[r2SCAN meta-GGA] TiMoGe₂Si₂ (Amm2), -2% uniaxial strain parallel to [001] (remark: without LO-TO splitting): highest zone-center phonon = 340 cm-1
[DFT (PBEsol)] ZrTa₂Rh₉ (P3̄m1), +1% uniaxial strain parallel to [112̄0] (remark: without LO-TO splitting): highest zone-center phonon = 252 cm-1
[DFT (PBEsol)] Nb₄W (I4/m) (remark: without LO-TO splitting): highest zone-center phonon = 226 cm-1
[HSE06 hybrid DFT] ZrPd (P4/nmm), in the unit cell of TaPd (remark: without LO-TO splitting): highest zone-center phonon = 258 cm-1
[SevenNet-0 (machine-learned potential)] La₂FeAlO₆ (I4/m), (001) in-plane biaxial strain of +3% (remark: not the ground state; without LO-TO splitting): highest zone-center phonon = 682 cm-1
[DFT (PBEsol)] TaNi₆In (P4/mmm) (remark: without LO-TO splitting): highest zone-center phonon = 264 cm-1
[DFT (PBEsol)] BeHg₂STe₂ (P3m1) (remark: without LO-TO splitting): highest zone-center phonon = 478 cm-1
[r2SCAN meta-GGA] HgZn₅S₄Te₂ (R3) (remark: without LO-TO splitting): highest zone-center phonon = 312 cm-1